| Compound | Symmetry | Case | Method | Remark | Result |
|---|---|---|---|---|---|
| [Cr(H<sub>3</sub>SiO<sub>4</sub>)<sub>2</sub>(H<sub>2</sub>O)<sub>4</sub>]+ in water | - | octahedral, quartet, ligand bound by 2 O, protonated at O ×6; ligand, in any protonation state: silicate | ωB97M-V/SMD//B3LYP-D4 with no outer waters | - | lowest Wiberg bond order from Cr to the ligand's O 0.54; highest Wiberg bond order from Cr to the ligand's O 0.56; lowest Wiberg bond order from Cr to water 0.26; highest Wiberg bond order from Cr to water 0.33 |
| In-Ga-Zn oxide (amorphous, 1:3:2 metal atomic ratio) | - | O atom (of those within 4 Å) whose 1s level changes most at an O vacancy holding one H (charge -1; with two electrons trapped on metals) | HSE06 on r2SCAN geometries | such values missed their lab check; a learned potential made the glass; some sites may ionize in a larger cell; some sites aren't minima in HSE06; some sites include a lasting rearrangement of the glass; most sites are probably less stable than at charge +1 | size of the quadrupole coupling C_Q of ¹⁷O (mean over the 3 sites where it's bonded to 1 In and 2 Ga) 4.96 MHz; size of the quadrupole coupling C_Q of ¹⁷O (mean over the 3 sites where it's bonded to 1 In, 1 Ga and 1 Zn) 4.65 MHz |
| transition state of the gas-phase ligand exchange Ti(N(CH3)2)2Cl2 + Al(CH3)3 → Ti(N(CH3)2)2(CH3)Cl + Al(CH3)2Cl | - | step 1 of 2 along the singlet reaction coordinate | ωB97X-D3(BJ) | - | Ti-Cl distance (bond that the reaction breaks) 2.52 Å; Ti-Cl Mayer bond order (bond that the reaction breaks) 0.59; Al-C distance (bond that the reaction breaks) 2.06 Å; Al-C Mayer bond order (bond that the reaction breaks) 0.68; Ti-C distance (bond that the reaction forms) 2.40 Å; Ti-C Mayer bond order (bond that the reaction forms) 0.51 |
| hafnium oxide | Pca2<sub>1</sub> | Ti<sub>Hf</sub>–Si<sub>Hf</sub> pair, q = +1, S = 1/2, approximately C1 symmetry | DD-PBE0 on HSE06 geometries | a lower, rearranged state exists; the electron may be partly the host's own | net spin on all the Hf atoms -0.01 electrons; net spin on all the O atoms 1.02 electrons; net spin on all the Si atoms -0.01 electrons; net spin on all the Ti atoms 0.00 electrons |
| cubic indium oxide | - | Cd<sub>In</sub>, charge 0, spin 1/2, on the In site with 6 O at a mean 2.19 Å, about C2 symmetry, nucleus: In with 6 O at 2.14 to 2.23 Å, 4.33 Å from the atom with the most spin, mean of 2 alike | r2SCAN on HSE06 geometries | the isotropic part lacks core polarization | isotropic ¹¹⁵In hyperfine coupling a -34.0 MHz; axial ¹¹⁵In hyperfine coupling b (A∥ = a + 2b) -0.67 MHz |
| diamond cubic Si | Fd-3m | Al on Si's site next to interstitial C, net spin 1 μB at charge 0 and 0 μB at charge -1, in a metastable form at charge -1 | r2SCAN meta-GGA | this method missed its lab check | transition level above valence band (0/-1) 0.66 eV; transition level below conduction band (0/-1) 0.12 eV |
| gas-phase protolysis MoCp2Cl2 + HI → MoCpCl2I + CpH | - | - | PBE0-D3(BJ)//ωB97X-D3(BJ) | the same calculation in ωB97M-V missed its lab check on activation energies | transition-state enthalpy at 298 K (relative to the separated reactants, singlet path, step 2 of 2) 107.2 kJ/mol |
| N<sub>2</sub> as a molecular interstitial in an amorphous InGaZnO<sub>4</sub> model obtained by cooling at 270 K ps⁻¹ | - | - | r2SCAN meta-GGA | a learned potential made the glass; not checked against measurements; a lower hop is often missed; one hop doesn't show how mobile it is | standard deviation over sites beside voids of the lowest single-hop barrier (charge 0, N2 moves to another place) 0.92 eV |
| diplatinum silicide | I4/mmm | unsupported 1.89-nm-thick nanosheet with (001) faces, made, 13 atomic layers thick, Si-terminated top and bottom, current in the [010] direction at 300 K | PBEsol on rescaled r2SCAN geometries | not checked against measurements | ballistic conductance per width (Fermi level shifted by -0.2 eV) 10.3 G₀/nm; ballistic conductance per width (Fermi level shifted by -0.1 eV) 10.0 G₀/nm; ballistic conductance per width (Fermi level shifted by +0.1 eV) 10.1 G₀/nm; ballistic conductance per width (Fermi level shifted by +0.2 eV) 9.82 G₀/nm |
| In-Ga-Zn oxide (amorphous, 2:1:3 metal atomic ratio) | - | O atom (bonded to 2 In and 1 Ga; 2.80 Å from the defect) at an O vacancy holding two H (charge +2; as one H on metal and a hydroxyl; the missing O was bonded to 2 In and 2 Zn; nearest metals In at 2.1 Å, In at 2.2 Å, Zn at 2.6 Å, Zn at 3.1 Å and Zn at 3.2 Å) | r2SCAN meta-GGA | such values missed their lab check; a learned potential made the glass | quadrupole coupling C_Q of ¹⁷O 3.68 MHz; field-gradient asymmetry η 0.36 |
| pre-reaction complex of the gas-phase oxidative addition RhCl3 + SiHCl3 → RhH(SiCl3)Cl3 | - | singlet state | ωB97X-D3(BJ) | - | Rh-Cl distance (additional bond between the two reactants) 2.55 Å; Rh-Cl Mayer bond order (additional bond between the two reactants) 0.33; total Hirshfeld charge on the first reactant's atoms -0.29 e |
| amorphous indium zinc oxide with an atomic In:Zn ratio of 1:2 | - | In atom (bonded to 5 O; 3.99 Å from the defect) at an O vacancy with two H 4.1 and 4.2 Å away (charge 0; as two H on metals; the missing O was bonded to 4 In; the metals nearest to the vacant site are In at 2.3 Å, In at 2.6 Å, In at 2.6 Å, In at 2.8 Å and Zn at 3.0 Å) | LAK on r2SCAN geometries | such values missed their lab check, which had only other elements; a learned potential made the glass | quadrupole coupling C_Q of ¹¹⁵In 225 MHz |
| β-Si<sub>3</sub>N<sub>4</sub> (0001) with surface densities of 6.0 nm⁻² for NH<sub>2</sub> and 6.0 nm⁻² for NH | - | C atom (in a molecule with no bond to the surface; bonded to N and 3 C) of intact adsorbed Ta(NtBu)(NEt2)3, 0.67 nm⁻² coverage | r2SCAN on r2SCAN+rVV10 geometries | - | Bader charge of C (ground state) 0.51 e; Bader charge of C (with the core hole, counting its charge) -0.66 e; adsorbate's gain of Bader electrons with the core hole (which overstates the charge transfer) 0.05 |
| clean p(2×2)-reconstructed Si<sub>0.5</sub>Ge<sub>0.5</sub>(100) surface with asymmetric dimers | - | intact adsorbed SiMe3(NMe2), 0.82 nm⁻² coverage | r2SCAN on r2SCAN+rVV10 geometries | one random arrangement of the alloy | shift of the vacuum level by the adsorbate (relative to the adsorbate-free surface) -1.32 eV |
| HZO | Pc | O<sub>i</sub>–W<sub>Hf</sub> pair, polar orthorhombic phase, Hf and Zr in alternate (001) planes, charge -1, spin 1/2, about C1 symmetry, nucleus: Hf with 7 O at 2.02 to 2.35 Å, 3.66 Å from the atom with the most spin | DD-PBE0 on HSE06 geometries | hardly checked against measurements for such a metal; the isotropic part lacks core polarization | isotropic ¹⁷⁷Hf hyperfine coupling a 8.82 MHz; axial ¹⁷⁷Hf hyperfine coupling b (A∥ = a + 2b) 0.52 MHz |
| ruthenium | P6<sub>3</sub>/mmc | stretched along [2-1-13], otherwise unconstrained | GGA-PBEsol | past the first instability in r2SCAN | true tensile stress (at 15% tensile strain) 27.0 GPa |
| inward diffusion of O at the TiN(100) surface | - | 5.6 O/nm² (4/cell), weakest-bound adatom, surface → subsurface (≤ 2.15 Å deep), most stable site of each, rest on the surface | r2SCAN+rVV10 on rescaled rev-vdW-DF2 geometries | not checked against measurements; metastable, as a structure with a displaced host atom lies lower; a lower route may have been missed | overall barrier (without zero-point energy) 3.02 eV |
| the aqueous cleavage of the Ge-Si bond of GeH(OH)2-SiH3 (a cluster model of SiGe) by OH⁻ with N(CH3)4⁺ | - | 3 further explicit waters, etchant at 1 mol/L, its parts already together, associative path | ωB97M-V/SMD//B3LYP-D4 | this method missed its lab check | electronic energy of the product complex relative to the separated reactants -77.9 kJ/mol |
| In-Ga-Zn oxide (amorphous, 3:1:1 metal atomic ratio) | - | In atom (bonded to 5 O; to 6 O without the defect; 2.27 Å from the defect) at an O vacancy (charge +2; the missing O was bonded to 2 In and 1 Ga; nearest metals Ga at 2.1 Å, In at 2.2 Å, In at 2.3 Å, In at 3.1 Å and Zn at 3.4 Å) | r2SCAN meta-GGA | not checked against measurements; a learned potential made the glass; without the cell's charged background, about 0.2 eV higher per unit of positive charge; with the core hole its sign may differ | initial-state In 1s binding-energy shift (relative to its element's mean in the defect-free film) -0.14 eV; initial-state In 1s binding-energy shift (relative to the same atom without the defect) 0.19 eV |
| hydroxylated w-ZnO(0001) with a bridging OH coverage of 5.6 nm⁻² | - | C atom (in C2H5OZn; bonded to 3 H and C) of the adsorbed product of the step O-ZnEt* + N2O → O-Zn(OEt)* + N2 (earlier: ZnEt2 binds at O-H and loses Et as C2H6), 0.92 nm⁻² coverage | r2SCAN ΔSCF on r2SCAN+rVV10 geometries | its lab check passed, but had no case like this; the slab has an unscreened polarization field; the slab's own field lowers the top's lines by roughly 0.2 eV against the substrate's; the product may have lower forms | core-level C 1s binding energy (from the vacuum level of the adsorbate-free surface, calibrated to one measured line) 287.94 eV |
| gallium vacancy near the interface of Si<sub>3</sub>N<sub>4</sub> with the two polar faces of Al<sub>0.25</sub>Ga<sub>0.75</sub>N | - | 5.8 Å into the Al0.25Ga0.75N from interface 1, the metal face, (0001), of Al0.25Ga0.75N against Si3N4, at a site bonded to 4 N, Fermi level at the VBM of Al0.25Ga0.75N, against α-Ga | HSE06 hybrid DFT | one site in one model; the defect moves or rebonds away from this site; a hybrid's energy for a metal is a doubtful reference; not checked against measurements | formation energy (charge +4) 4.63 eV; formation energy (charge +3) 4.65 eV; formation energy (charge +2) 5.77 eV; formation energy (charge +1) 6.77 eV |
| In-Ga-Zn oxide (amorphous, 5:1:6 metal atomic ratio) | - | O atom (bonded to 2 In and 1 Zn; 2.78 Å from the defect) at an O vacancy holding two H (charge 0; as one H on metal and a hydroxyl; the missing O was bonded to 2 In and 1 Ga; nearest metals Ga at 1.9 Å, In at 2.3 Å, In at 2.5 Å, Zn at 3.2 Å and Zn at 3.8 Å) | LAK on r2SCAN geometries | such values missed their lab check; a learned potential made the glass; it may ionize in a larger cell | quadrupole coupling C_Q of ¹⁷O 5.89 MHz |
| carbon atom adsorbed on the Sc termination of ScSi(010) | - | lattice axes ordered c < a < b, 1.7 C/nm², energetically most favourable site | BEEF-vdW on rescaled rev-vdW-DF2 geometries | the same calculation in rev-vdW-DF2 missed its lab check on pure metals | adsorption energy (C taken from gaseous CH4 minus 2 H2, negative if exothermic) 2.62 eV |
| polar orthorhombic (Pca21) HfO<sub>2</sub> with La on 6.25% of the cation sites and Nb on 6.25% of the cation sites | - | (001) film, 0% biaxial strain, Hf<sub>28</sub>La<sub>2</sub>Nb<sub>2</sub>O<sub>64</sub> SQS cell, homogeneous polarization switching via Pbcm with O crossing the cation planes | HSE06 on r2SCAN+rVV10 geometries | - | calculated band gap (at the transition state) 4.65 eV |